Computed values

Compound; Symmetry; System; Functional; Electron work function [eV]; measured
GaTi2; P63/mmc; (10-10) face, 7.7 Å film; DFT-PBEsol; 3.9; -
Ga2NaZn2; I4/mmm; (1 0 0) face, 7.9 Å film; DFT (LDA); 3.9; -
CuCrS2 (copper chromium disulfide); R3m; (11-20) face, 5.2 Å film; DFT-r2SCAN; 5.2; -
L12 Ag3Au; Pm-3m; (1 1 1) face, 4.7 Å film; DFT-PBEsol; 4.7; -
Fe2P-type GePt2; -; (10-10) face, 17.6 Å film; DFT-PBEsol; 5.1; -
hexagonal close-packed osmium; -; (10-10) face, 14.2 Å film; DFT-r2SCAN; 5.1; work function = 5.34 eV (single crystal, (10-10) face)
Al2CuNi; P4/mmm; (1 1 0) face, 8.2 Å film; DFT-PBEsol; 4.8; -
ordered NbAs0.5P0.5; Imm2; (0 1 0) face, 6.9 Å film; DFT-PBE; 4.6; -